Computed values

Compound  Symmetry  Case  Method  Remark  Specific surface energy [J/m2]
ScRhCoIn(110) surface  F-43m  11.0 Å film  SevenNet-0 (machine-learned potential)  -  1.4
Bi2Se2Te(100) surface  Immm  8.5 Å film  DFT-LDA  doubtful: it includes the strain energy of another functional's geometry  0.3
FeCo3Ni4(11-20) surface  R3m  4.9 Å film  PET-OMat-S (machine-learned potential)  -  2.4
Ca2PtAu  Amm2  (010) surface, 3.9 Å film  HSE12s  doubtful: it includes the strain energy of another functional's geometry  0.8